Tl2InMoF6 (Pmmn) / r²SCAN+U / magnetisation μ0M: 0.17 T
HgZr(AsO4)2 (C2/m, no. 12) / r²SCAN / energy spacing of the two uppermost valence bands: 0.27 eV
Rb2CaPuO6 (Fm-3m, no. 225) / r²SCAN / energy above the convex hull: 44 meV/atom / atomisation energy per atom: 4.73 eV atom⁻¹ / density ρ: 5.68 g cm⁻³ / DFT+SOC formation energy: -2.420 eV atom⁻¹
Cr2NiB2 (Immm) / r²SCAN / electron effective mass: 2.20 m_e
BaAgAuSe2 (Cmme, no. 67) / r²SCAN+rVV10 / energy spacing of the two uppermost valence bands: 1.07 eV
BaLaMnN4 (P2_1/m, no. 11) / r²SCAN / nearest-neighbour Mn–N distance: 1.67 Å / nearest-neighbour La–N distance: 2.49 Å / nearest-neighbour Ba–N distance: 2.76 Å
SrCaAgGa (F-43m, no. 216) / r²SCAN / imaginary dielectric function ε2 (interband only) at 3 eV: 6.6 / imaginary dielectric function ε2 (interband only) at 5 eV: 5.7
La2ScZrP4 (P2/m, no. 10) / r²SCAN (remark: metallic, and in good metals electrons carry most of the heat) / carrier thermal conductivity at 300 K according to the Wiedemann–Franz law: 36 W/(m K) / ratio of bulk modulus to shear modulus: 1.60 / speed of longitudinal sound waves: 6.00 km/s / S-wave velocity VS: 3.50 km/s / average sound speed v_avg: 3.88 km/s / Debye characteristic temperature: 408 K / minimal lattice thermal conductivity (k_min): 0.90 W/(m K)
CaPbMnBr6 (P-31c, no. 163) / r²SCAN+U+rVV10 / nearest-neighbour Mn–Br distance: 2.70 Å / nearest-neighbour Ca–Br distance: 2.87 Å / nearest-neighbour Pb–Br distance: 3.03 Å
Y5IrCu4 (P4/mmm, no. 123) / r²SCAN / resistivity–mean free path product along the worst axis: 20.4 ×10⁻¹⁶ Ω m²
SrAgGa (C2/m, no. 12) / r²SCAN / ħω_p: 3.45 eV / root-mean-square Fermi velocity: 5.41 ×10⁵ m/s / resistivity–mean free path product (ρλ): 26.5 ×10⁻¹⁶ Ω m² / lowest plasma frequency ωp: 2.41 eV / largest principal value of ωp: 3.97 eV / figure of merit ρλ along the optimal transport axis: 19.9 ×10⁻¹⁶ Ω m²
SrPdAl2 (Cmcm, no. 63) / r²SCAN / second-order elastic constant C11: 135 GPa / second-order elastic constant C12: 27.4 GPa / second-order elastic constant C13: 51.3 GPa / second-order elastic constant C22: 73.2 GPa / second-order elastic constant C23: 31.0 GPa / second-order elastic constant C33: 112 GPa
AlCrF5 (Immm, no. 71) / r²SCAN+U / VBM offset between the two spin channels: 4.69 eV / CBM offset between the two spin channels: 1.59 eV
LaAuAl6 (P4/mmm, no. 123) / r²SCAN / computed band gap: 0.0 eV
ordered Pt2Ge0.5Si0.5 (P4/mmm, no. 123) / HSE06 / computed band gap: 0.0 eV
(H3O)NO3·2H2O (P212121) / r²SCAN+rVV10 shifted to the HSE06 gap / static refractive index n(0): 1.54 / electronic contribution to the dielectric constant: 2.36 / real refractive index (589 nm): 1.55 / zero-frequency electronic birefringence Δn(0): 0.162 / birefringence at 589 nm: 0.172 / Abbe number Vd: 53
GaSn2Bi (R3m, no. 160) / r²SCAN+rVV10 / magnitude of the Bi quadrupole coupling constant: 217 MHz / highest-frequency Bi NQR line: 36.2 MHz
Na2LuWO4(PO4) (Ibca, no. 73) / r²SCAN / sodium electric field gradient (Vzz): -1.63 ×10²¹ V/m² / EFG asymmetry parameter η at the Na site: 0.44 / magnitude of the Na quadrupole coupling constant: 4.10 MHz / highest-frequency Na NQR line: 2.12 MHz / lutetium electric field gradient (Vzz): 7.51 ×10²¹ V/m² / EFG asymmetry parameter η at the Lu site: 0.88
LaYCo4B4 (P4/mmm) / r²SCAN / second-order elastic constant C11: 325 GPa / second-order elastic constant C12: 98.6 GPa / second-order elastic constant C13: 79.1 GPa / second-order elastic constant C33: 202 GPa / second-order elastic constant C44: 80.9 GPa / second-order elastic constant C66: 149 GPa
Cs3Ta2OCl10 (I4/mmm, no. 139) / r²SCAN+rVV10 / nearest-neighbour Ta–O distance: 1.88 Å / nearest-neighbour Ta–Cl distance: 2.40 Å / nearest-neighbour Cs–Cl distance: 3.45 Å
LaNiPdSbAs (P4/nmm, no. 129) / r²SCAN / interband ε2 averaged over 800–2500 nm: 29
Sn3I4Br2 (P-3m1, no. 164) / r²SCAN + spin-orbit coupling / spin-orbit-induced spin splitting in the valence band: 0.00 meV / α (VB spin splitting): 0.00 eV Å / conduction-electron spin splitting: 0.00 meV / SOC-induced spin-splitting parameter α (conduction band): 0.00 eV Å
Zr2IrSi2 (P4/mbm, no. 127) / r²SCAN / shear modulus μ: 111 GPa / tensile modulus: 277 GPa / Poisson coefficient: 0.25 / density ρ: 8.61 g cm⁻³ / B: 185 GPa / universal anisotropy index (5G_V/GR + KV/KR − 6): 0.24
Pd6Ag3Ge (P2_1/m, no. 11) / r²SCAN / avg. Bader vol. (Pd): 16.0 Å³ / avg. Bader vol. (Ag): 16.0 Å³ / avg. Bader vol. (Ge): 12.4 Å³